* CsAsO3 (Pna21): r2SCAN shear modulus 8 GPa, Young's modulus 22 GPa
* ZrOS (P213): r2SCAN shear modulus 58 GPa, Young's modulus 154 GPa
* TbBeB$_4$ (Cmmm, No. 65): a learned potential, on a structure that the potential relaxed and DFT didn't volume by a learned potential, on a structure that it relaxed and DFT didn't 9.41 Å³ per atom, formation energy by a learned potential, on a structure that it relaxed and DFT didn't -0.458 eV per atom, energy above rivals by a learned potential, on a structure that it relaxed and DFT didn't 59 meV per atom
* BaGa2Te4 (P4/nbm): r2SCAN+rVV10 density 5.38 g/cm³, energy above competing phases -48 meV/atom, cohesive energy 3.55 eV/atom
* BaAu2Bi2 (I4/mmm), (112) surface: r2SCAN+rVV10 surface energy 0.55 J/m²
* ZrCdTl$_6$ (P4/mmm, No. 123), (001) facet: r2SCAN work function 3.58 eV
* Sn$_5$TeS$_4$ (Cmc2$_1$, No. 36), temperature: 600, bands: hse06, carriers: holes, doping: 19: AMSET without the carriers' screening of phonons (r2SCAN's bands fitted to HSE06's, with spin-orbit coupling) mobility of holes at 600 K by AMSET 14 cm²/(V s), mobility of holes at 600 K by AMSET along the second-best axis 12 cm²/(V s), share of polar phonons in the pure crystal's scattering of holes at 600 K 81 %, rate at which polar phonons scatter holes in the pure crystal at 600 K 158.5 per ps, mobility with 10¹⁹ holes per cm³ at 600 K by AMSET 13 cm²/(V s), conductivity with 10¹⁹ holes per cm³ at 600 K by AMSET 21 S/cm
* Ba2SiO3(TeO3) (P212121): HSE06 volume 17.6 Å³ per atom
* AgSi$_2$P$_3$ (Cmc2$_1$, No. 36): HSE06+D3 energy of formation -0.15 eV per atom
* CuZnF$_4$ (C2/m, No. 12): r2SCAN+U energy of formation -2.24 eV per atom
* Sc3H2S2 (R-3m), spin-orbit: if heavy: linear response in r2SCAN electron-phonon coupling λ 0.42
* Ag4Cd4Ga3AlTe6Se6 (P2): Meep, on r2SCAN with the gap of HSE06 wire-grid extinction ratio at 248 nm 57.4 dB